| Formula | Symmetry | System | Theory | Result |
|---|---|---|---|---|
| TaNiAl2 | P4/mmm | - | PBEsol | density of states within about 0.2 eV of the Fermi level 0.459 states/eV per atom; mean Fermi velocity 4.173 10⁵ m/s; shear modulus (Hill average) 87.06 GPa; Young's modulus (Hill average) 223.2 GPa; elastic constant C11 301.4 GPa; elastic constant C12 91.24 GPa |
| ordered Ba0.5Sr0.5CuGa | P-3m1 | - | r2SCAN+SOC | density of states within about 0.2 eV of the Fermi level 0.909 states/eV per atom |
| SnSiP2 | I-42d | - | LAK | density of states within about 0.2 eV of the Fermi level 0.087 states/eV per atom |
| CoNi3Mn2 | P3m1 | - | TASK | density of states within about 0.2 eV of the Fermi level 1.092 states/eV per atom; spin polarisation near the Fermi level -74.42 %; largest spin moment on one atom 3.580 μB |
| VZrCrRu | P4mm | - | OFR2 | density of states within about 0.2 eV of the Fermi level 0.648 states/eV per atom; mean Fermi velocity 3.923 10⁵ m/s; spin polarisation near the Fermi level -36.80 %; largest spin moment on one atom 0.999 μB |
| CaCu2InS4 | I-42m | - | PBEsol+SOC | density of states within about 0.2 eV of the Fermi level 0.319 states/eV per atom |
| Ru5Pt3 | P-6m2 | - | SCAN | density of states within about 0.2 eV of the Fermi level 1.046 states/eV per atom |
| Ru7Rh | Cmm2 | - | HSE06 | density of states within about 0.2 eV of the Fermi level 0.693 states/eV per atom |
| CuCo2Al3 | P4/mmm | on the lattice of AgCo2Al3 | WC | density of states within about 0.2 eV of the Fermi level 0.458 states/eV per atom |
| AuInSb | P4/nmm | - | r²SCAN | density of states within about 0.2 eV of the Fermi level 0.325 states/eV per atom; Drude plasma energy (mean over directions) 6.358 eV; Drude plasma energy (along c) 6.029 eV; resistivity times mean free path, ρλ (mean over directions) 14.18 10⁻¹⁶ Ω m²; resistivity times mean free path, ρλ (in the basal plane) 13.66 10⁻¹⁶ Ω m²; resistivity times mean free path, ρλ (along c) 15.35 10⁻¹⁶ Ω m² |
| CaVB4 | P6/mmm | - | r2SCAN-L | density of states within about 0.2 eV of the Fermi level 0.412 states/eV per atom |
| MgZrIrCo | F-43m | - | HSE06 | density of states within about 0.2 eV of the Fermi level 0.091 states/eV per atom; shear modulus (Hill average) 103.2 GPa; Young's modulus (Hill average) 257.8 GPa; elastic constant C11 288.4 GPa; elastic constant C12 112.9 GPa; elastic constant C44 115.0 GPa |
| MoCrN | P4/nmm | on the lattice of NbCrN | r²SCAN | density of states within about 0.2 eV of the Fermi level 0.470 states/eV per atom |
| ordered Ge0.25Si0.75 | R-3 | +1% uniaxial strain along [0001], other dimensions held | SG4 | density of states within about 0.2 eV of the Fermi level 0.144 states/eV per atom; energy relative to the unstrained cell 0.911 meV/atom; uniaxial stress, positive in tension 1.684 GPa |
| La4Pd2Zn2BC | I4/mmm | +2.4% uniaxial strain along [100], other dimensions held | r²SCAN | density of states within about 0.2 eV of the Fermi level 0.590 states/eV per atom; energy relative to the unstrained cell 4.042 meV/atom; uniaxial stress, positive in tension 2.251 GPa |
| HfMo5Ge2 | P-4m2 | - | optB88-vdW | density of states within about 0.2 eV of the Fermi level 0.505 states/eV per atom |
| TaW3B4 | Pmm2 | - | optB88-vdW | density of states within about 0.2 eV of the Fermi level 0.358 states/eV per atom |
| YPdZnSi2 | I-4m2 | - | BLYP | density of states within about 0.2 eV of the Fermi level 0.207 states/eV per atom |
| MgNb2Ni3 | P4/mmm | +1.6% biaxial strain in the (001) plane, other dimensions held | LDA | density of states within about 0.2 eV of the Fermi level 0.774 states/eV per atom |
| ordered LaP0.5As0.5 | R-3m | - | LDA | density of states within about 0.2 eV of the Fermi level 0.134 states/eV per atom |
| V2CGa | R-3m | - | optB86b-vdW | density of states within about 0.2 eV of the Fermi level 0.626 states/eV per atom; mean Fermi velocity 3.132 10⁵ m/s |
| YScRuAg | P4mm | - | r2SCAN+SOC | density of states within about 0.2 eV of the Fermi level 0.547 states/eV per atom; mean Fermi velocity 4.743 10⁵ m/s |
| YSc3Ag4 | P4/mmm | - | AM05 | density of states within about 0.2 eV of the Fermi level 0.794 states/eV per atom |
| CaCuSb | P63/mmc | on the lattice of CaCuAs | PBEsol+D3 | density of states within about 0.2 eV of the Fermi level 0.219 states/eV per atom |